First-principles data

Within HSE06 hybrid DFT, C_i in cubic ordered Ga0.25Al0.75P (space group P-43m, cubic) (atomically ordered alloy) is found to have a d_min(C–P), q = +2 of 1.62 Å, a d_min(C–P), q = +1 of 1.65 Å, a d_min(C–P), q = 0 of 1.70 Å, a d_min(C–P), q = -1 of 1.77 Å and a d_min(C–P), q = -2 of 1.85 Å.